DFT results

crystal	symmetry	case	functional	remark	result
ordered HfS1.5Te0.5	No. 156	on the lattice of Mo2S3Te	rVV10	-	average nearest-neighbour interatomic distance 2.577 Å; avg. NN distance at the Hf site (6 neighbors) 2.621 Å
Sr3ZrSn2O9	Cmmm	on the lattice of Ba3ZrSn2O9	GGA-PBE	-	average nearest-neighbour interatomic distance 2.252 Å; avg. NN distance at the Sr site (12 neighbors) 2.973 Å
CuAsS2	P-4m2	on the lattice of CuAsSe2	GGA-PBEsol	-	average nearest-neighbour interatomic distance 2.464 Å; avg. NN distance at the S site (4 neighbors) 2.484 Å
Ga6TeS2Se3	No. 150	-3.6% biaxial strain in the (0001) plane, other dimensions held	PBE+D3(BJ)	-	average nearest-neighbour interatomic distance 2.410 Å; min. Ga–1NN distance 2.336 Å; longest Ga bond length in the first coordination shell 2.613 Å
chromium trichloride	-	sheet	GGA-PBEsol	-	average nearest-neighbour interatomic distance 2.324 Å; vertical height h between the lowest and highest atoms 2.640 Å; cell length a 5.933 Å; avg. NN distance at the Cl site (2 neighbors) 2.324 Å
FeVO4	Cmcm	on the lattice of FePO4	GGA-PBE	-	average nearest-neighbour interatomic distance 1.743 Å; avg. NN distance at the V site (4 neighbors) 1.717 Å
ScIn2AlO6	No. 146	on the lattice of ScGa2AlO6	GGA-PBE	-	average nearest-neighbour interatomic distance 1.909 Å; avg. NN distance at the In site (6 neighbors) 2.127 Å
TaMo3As4	No. 187	+2% uniaxial strain along [0001], other dimensions held	GGA-PBE	-	average nearest-neighbour interatomic distance 2.597 Å; min. Ta–1NN distance 2.625 Å; longest Ta bond length in the first coordination shell 2.625 Å
natisite-type lithium titanium silicate	-	+1.5% biaxial strain in the (001) plane, other dimensions held	GGA-PBEsol	-	average nearest-neighbour interatomic distance 1.756 Å; min. Si–1NN distance 1.647 Å; longest Si bond length in the first coordination shell 1.647 Å
MnFe2Al	No. 139	+1.5% biaxial strain in the (100) plane, other dimensions held	GGA-PBEsol	-	average nearest-neighbour interatomic distance 2.434 Å; min. Al–1NN distance 2.437 Å; longest Al bond length in the first coordination shell 2.457 Å
Y4Sb2O	No. 139	-	GGA-PBE	doubtful	average nearest-neighbour interatomic distance 2.718 Å; cell parameter along the c axis 16.93 Å; average first-shell bond length around the Y site 2.959 Å
B3 aluminium phosphide	-	+0.75% shear strain between [110] and [001]	GGA-PBEsol	-	average nearest-neighbour interatomic distance 2.368 Å; min. P–1NN distance 2.368 Å; longest P bond length in the first coordination shell 2.375 Å
Ag3Sb	No. 25	+2% biaxial strain in the (100) plane, other dimensions held	r2SCAN meta-GGA	-	average nearest-neighbour interatomic distance 2.956 Å; min. Ag–1NN distance 2.935 Å; longest Ag bond length in the first coordination shell 3.283 Å
InF2	-	sheet	GGA-PBE	-	average nearest-neighbour interatomic distance 2.349 Å; vertical height h between the lowest and highest atoms 1.987 Å; avg. NN distance at the In site (4 neighbors) 2.349 Å
Sr4Bi3	I-43d	+3.6% shear strain between [110] and [001]	GGA-PBE	-	average nearest-neighbour interatomic distance 3.402 Å; min. Bi–1NN distance 3.398 Å; longest Bi bond length in the first coordination shell 3.732 Å
MnFe2Pd2Ni7	No. 99	+2% biaxial strain in the (001) plane, other dimensions held	GGA-PBEsol	-	average nearest-neighbour interatomic distance 2.515 Å; min. Fe–1NN distance 2.460 Å; longest Fe bond length in the first coordination shell 2.604 Å
Ti5Nb2N7	No. 12	+2.25% biaxial strain in the (010) plane, other dimensions held	GGA-PBE	-	average nearest-neighbour interatomic distance 2.152 Å; min. N–1NN distance 2.129 Å; longest N bond length in the first coordination shell 2.228 Å
trigonal Se	P3221	+2% biaxial strain in the (0001) plane, other dimensions held	PBE+D3(BJ)	-	average nearest-neighbour interatomic distance 2.437 Å; min. Se–1NN distance 2.437 Å; longest Se bond length in the first coordination shell 2.437 Å
CrMnP2S6	No. 5	+1.5% biaxial strain in the (001) plane, other dimensions held	rev-vdW-DF2	-	average nearest-neighbour interatomic distance 2.164 Å; min. P–1NN distance 2.081 Å; longest P bond length in the first coordination shell 2.198 Å
Rb4Pd3Ni3S8	No. 5	+2% biaxial strain in the (001) plane, other dimensions held	r2SCAN meta-GGA	-	average nearest-neighbour interatomic distance 2.530 Å; min. Pd–1NN distance 2.349 Å; longest Pd bond length in the first coordination shell 2.374 Å
T′-Sm2CuO4	I4/mmm	on the lattice of Pr2CuO4	GGA-PBEsol	-	average nearest-neighbour interatomic distance 2.150 Å; avg. NN distance at the Sm site (8 neighbors) 2.451 Å
AuIn4	No. 139	on the lattice of CuIn4	GGA-PBE	-	average nearest-neighbour interatomic distance 3.108 Å; avg. NN distance at the Au site (8 neighbors) 2.979 Å
Sb2SSeI2	-	sheet, -3% biaxial strain in its plane	PBE+D3(BJ)	-	average nearest-neighbour interatomic distance 2.757 Å; vertical height h between the lowest and highest atoms 11.53 Å; min. Se–1NN distance 2.644 Å; longest Se bond length in the first coordination shell 2.791 Å
Mg2VO4	No. 227	+2.4% shear strain between [001] and [110]	DFT-LDA	-	average nearest-neighbour interatomic distance 1.871 Å; min. V–1NN distance 1.796 Å; longest V bond length in the first coordination shell 1.804 Å
AgP2	P21/c	+2% biaxial strain in the (001) plane, other dimensions held	GGA-PBEsol	-	average nearest-neighbour interatomic distance 2.302 Å; min. Ag–1NN distance 2.482 Å; longest Ag bond length in the first coordination shell 2.805 Å
ordered InP0.5Sb0.5	No. 156	+1% biaxial strain in the (11-20) plane, other dimensions held	GGA-PBEsol	-	average nearest-neighbour interatomic distance 2.638 Å; min. In–1NN distance 2.571 Å; longest In bond length in the first coordination shell 2.849 Å
Fe2CoPd3Ni2	Pmmm	+3% biaxial strain in the (100) plane, other dimensions held	DFT-LDA	-	average nearest-neighbour interatomic distance 2.541 Å; min. Pd–1NN distance 2.541 Å; longest Pd bond length in the first coordination shell 2.705 Å
Ti8CN7	No. 65	+3% biaxial strain in the (001) plane, other dimensions held	r2SCAN meta-GGA	-	average nearest-neighbour interatomic distance 2.125 Å; min. Ti–1NN distance 2.125 Å; longest Ti bond length in the first coordination shell 2.224 Å
RuIr2NbO8	Cmm2	+1% biaxial strain in the (001) plane, other dimensions held	GGA-PBEsol	-	average nearest-neighbour interatomic distance 1.983 Å; min. Ir–1NN distance 1.984 Å; longest Ir bond length in the first coordination shell 2.081 Å
V6PN2	No. 162	+4.5% shear strain between [11-20] and [1-100]	GGA-PBEsol	-	average nearest-neighbour interatomic distance 2.001 Å; min. N–1NN distance 1.973 Å; longest N bond length in the first coordination shell 1.982 Å
tin monoselenide	No. 62	on the lattice of GeSe	rev-vdW-DF2	-	average nearest-neighbour interatomic distance 2.726 Å; avg. NN distance at the Sn site (3 neighbors) 2.757 Å
VIr2NiSi4	No. 6	on the lattice of TiIr2NiSi4	GGA-PBE	-	average nearest-neighbour interatomic distance 2.362 Å; avg. NN distance at the V site (15 neighbors) 2.920 Å